First-principles data

α-cristobalite SiO2(101) with 4.9 single silanols per nm², Al atom (bonded to 3 N, and to O of the surface) of intact adsorbed Al(NEt2)3, coverage 0.61 per nm²
functional: r²SCAN+rVV10
remark: at best metastable, as a reacted form is lower
shortest Al-N bond distance: 1.82 Å
longest Al-N bond distance: 1.86 Å
length of the Al-O bond to the substrate: 1.97 Å
vertical distance above the highest heavy atom of the adsorbate-free surface: 1.8 Å